First-principles data

With rVV10+U, we obtain for a sheet of PuI₃ [#63] (1 layer) a computed band-gap energy of 1.50 eV.
With PET-OMat-S (machine-learned potential), we obtain for a (101)-oriented surface of Zr₄NiAg [#124] (8.2 Å film) a γ_surf of 1.41 J m⁻².
With r2SCAN+SOC, we obtain for AgSbS₂ [#62] (remark: doubtful: it includes the strain energy of another functional's geometry) an enthalpy of formation of -0.26 eV/atom. Experimentally, AgSbS2 (phase not stated) has a formation enthalpy of -103 kJ/mol (298 K, EMF).
Calculations on a neutral Au vacancy (12-fold site) in CaAu10Cu2 [P-1] (26-atom cell, from the pure elements) with LDA (remark: doubtful: it includes the strain energy of another functional's geometry) yield a defect formation enthalpy ΔH_f of 1.99 eV.
With SOGGA, we obtain for Mn₂Co₅ [#12] a total magnetic moment per atom of 1.11 μ_B/atom.
With PET-OMat-S (machine-learned potential), we obtain for a neutral Ga interstitial in Ga6PAs4Sb [Cm] (36-atom cell, from the pure elements) a defect formation enthalpy ΔH_f of 1.53 eV.
With r2SCAN, we obtain for the neutral Sb vacancy (V_Sb) in La₆RhSb₂ [#157] (27-atom cell) a density of states within about 0.4 eV of the Fermi energy of 1.177 states/eV per atom.
Calculations on Sc-site vanadium in YScO₂ [#166] (1 in 7) with PBEsol (remark: doubtful) yield a net spin magnetisation per cell of 2 μB.
With PBEsol, we obtain for Mg₂CdHf₃N₆ [#157] a mean atomic volume of 12.7 A^3/atom.
With mBEEF, we obtain for Sc-site W (W_Sc) (12-fold site) in Sc₅Pd₄Si₆ [#12] (1 in 10) (remark: doubtful: it includes the strain energy of another functional's geometry) a ΔE_sub of 3.14 eV.
Calculations on a (100)-oriented surface of SrPtAuAl₅ [#44] (4.1 Å film) with r2SCAN (remark: doubtful) yield a density of states within about 0.2 eV of the Fermi energy of 0.614 states/eV per atom.
With PET-OMat-S (machine-learned potential), we obtain for a (100)-oriented surface of CoPtCu [#107] (6.7 Å film) a γ_surf of 1.98 J m⁻².